Computed values

* gaseous BH2N(C(CH3)(NCH(CH3)2))(CH(CH3)2), 10 Pa in 100 Pa of N2: unimolecular rate theory on ωB97M(2)//PBE0-D3(BJ) (remark: the same calculation in ωB97M-V missed its lab check on main-group rates; faster routes may be missing) common logarithm of the upper bound to the total one-step unimolecular thermal decomposition rate in s⁻¹ at 300 °C -2.7, common logarithm of the upper bound to the total one-step unimolecular thermal decomposition rate in s⁻¹ at 400 °C 0.5